DFT results

crystal	space group	case	theory	directionally averaged hole effective mass (harmonic mean) [m_e]
AlB3As4	P-43m	-4.5% biaxial strain in the (001) plane, other dimensions held	rSCAN	0.229